{"compound": "Y₄Ti₄SiGe₃", "space_group": "I4mm", "method": "vdW-DF3-opt1", "D(E) averaged from about 0.4 eV below to about 0.4 eV above EF [states/eV per atom]": 1.072, "ΔH_mix relative to YTiGe (P4/nmm) and YTiSi (P4/nmm) [meV per atom]": -0.193}
{"compound": "MgScCuAg₃", "space_group": "R3m", "method": "r²SCAN-L", "D(E) averaged from about 0.4 eV below to about 0.4 eV above EF [states/eV per atom]": 0.527, "ΔH_mix relative to MgScCu₄ (F4̄3m) and MgScAg₄ (F4̄3m) [meV per atom]": 30.61}
{"compound": "HfZrTa₂Se₈", "space_group": "C2/m", "method": "rVV10", "D(E) averaged from about 0.4 eV below to about 0.4 eV above EF [states/eV per atom]": 0.391, "polycrystalline shear modulus in the Voigt-Reuss-Hill approximation [GPa]": 25.09, "VRH-averaged elastic modulus E [GPa]": 61.94, "ω_max(Γ) of the simulation cell [cm^-1]": 251.7, "ΔH_mix relative to HfTaSe₄ (P3̄m1) and ZrTaSe₄ (P3̄m1) [meV per atom]": 0.144, "ν (Hill average)": 0.234}
{"compound": "Sc₆Sb₂PS₃", "space_group": "C2/m", "system": "in the Sc₆As₂PS₃ lattice", "method": "r²SCAN+SOC", "D(E) averaged from about 0.4 eV below to about 0.4 eV above EF [states/eV per atom]": 0.380}